Calculations on the L12 Fe3Pt(100) surface in Pm-3m with r²SCAN yield a surface energy of 2.33 J m-2.

Calculations on the C2GeSi(0001) surface in P3m1 with r²SCAN (remark: may be polar) yield a surface energy of 3.52 J m-2.

Calculations on the S7V4(0001) surface in P-3 with r²SCAN yield a surface energy of 0.36 J m-2.

Calculations on the Co3Fe3Rh2(104) surface in P4/mmm with r²SCAN yield a surface energy of 2.32 J m-2.